Simulation summary

## BaIrO5 (space group P-1, No. 2), (001) surface plane, 13.2 Å thin film
HSE12s results
remark: doubtful: it includes the strain energy of another functional's geometry
surface energy per unit area: 0.31 J/m²

## Sc2In3GaN6 (space group C2/m, No. 12), (100) surface plane, 14.4 Å thin film
DFT-PBEsol results
surface energy per unit area: 1.88 J/m²

## InMnF3 (space group Ama2), (100) surface, 4.1 Å film
DFT-PBEsol results
remark: not the ground state
surface energy per unit area: 0.20 J/m²

## Mg2ZnS2Se (space group Cmc2_1, No. 36), (110) surface plane, 12.0 Å thin film
PET-MAD-S 1.6 (machine-learned potential) results
surface energy per unit area: 0.50 J/m²

## LiAgC2 (space group P-6m2, No. 187), (11-20) surface plane, 7.5 Å thin film
DFT (LDA) results
remark: doubtful: it includes the strain energy of another functional's geometry
surface energy per unit area: 0.32 J/m²

## Ta2MoO6 (space group P4_2/mnm, No. 136), (001) surface plane, 8.5 Å thin film
SCAN+rVV10 results
remark: doubtful: it includes the strain energy of another functional's geometry
surface energy per unit area: 2.49 J/m²

## AuInBi (space group P6_3mc, No. 186), (11-20) surface plane, 6.7 Å thin film
DFT-PBEsol results
surface energy per unit area: 0.58 J/m²

## ZrRuRhGa (space group F-43m, No. 216), (110) surface plane, 6.6 Å thin film
DFT-r2SCAN results
surface energy per unit area: 2.12 J/m²